DFT results

formula, case, theory, remark, "adsorption energy for molecular (undissociated) adsorption, negative if favorable [eV]"
a-SiO2 (4.1 OH/nm²), "HfCl4 adsorbed on a full inhibitor layer of butyl(dimethylamino)dimethylsilane (bound by SiMe2(nBu)(NMe2) + H* → SiC6H15* + C2H7N; 2.1 per nm²), 1.45 nm² supercell", rev-vdW-DF2//r2SCAN+rVV10, not checked against measurements; one patch of a glass that a learned potential made; the slab has a lower form, -0.63